Simulation summary

LiPtIn2 [No. 225]; PBE; bulk modulus 83 GPa
MgMnTe2 [R3m]; PET-OMat-S (machine-learned potential) (remark: not the ground state); bulk modulus 37 GPa
lutetium pyrogermanate [No. 227], on the lattice of Lu2Zr2O7; PBEsol; bulk modulus 96 GPa
RuScAl2O6 [No. 146]; SevenNet-0 (machine-learned potential); bulk modulus 176 GPa
CuCrTe2 [No. 164]; PET-OMat-S (machine-learned potential); bulk modulus 65 GPa
CsCl-type IrAl; PBE; bulk modulus 230 GPa
rocksalt tin(II) telluride; LDA; bulk modulus 52 GPa [observed: bulk modulus 44.7 GPa (cubic, single crystal, 150 K, from single-crystal elastic constants)]
SnGe [P3m1]; GFN1-xTB (tight binding); bulk modulus 59 GPa
Pb3ZrTi2O9 [No. 6]; SevenNet-l3i5 (machine-learned potential); bulk modulus 54 GPa
4H-tin(IV) sulfide [No. 186]; LDA; bulk modulus 42 GPa [observed: SnS2 (berndtite, P-3m1): bulk modulus 29 GPa (single crystal, isothermal, linear P-V fit to 5 GPa, static compression)]
ordered Hf0.8Ti0.2N [No. 139]; PET-MAD-S 1.6 (machine-learned potential); bulk modulus 230 GPa
diamond (carbon); PBEsol; bulk modulus 451 GPa [observed: bulk modulus 442 GPa (cubic, 298 K)]